Computed values

1. In1 Ir7 (space group Fm$\bar{3}$m, #225): vdW-DF-cx atomic volume 14.8 Å³ per atom
2. monoclinic CaGe$_{2}$O$_{5}$, +2% (001) biaxial strain, out-of-plane dimension fixed: r2SCAN static dielectric constant ε$_{0}$ 12.1; vs experimental value: unstrained CaGe2O5 (phase not stated): static permittivity 10.9 (ceramic, at 10 GHz)
3. Au2 Cu1 Sb1 Se4 (space group I$\bar{4}$2m, #121), at 2 GPa: TM mean density of states in a window of roughly ±0.2 eV centred on E$_{F}$ 0.430 states/eV per atom
4. Cs1 K1 Nb2 O6 (space group R3m, #160): PBEsol (remark: doubtful: the cell and its end members may not have kept one structure) KNbO$_{3}$–CsNbO$_{3}$ mixing energy (R3m endmembers as reference) 20.47 meV atom⁻¹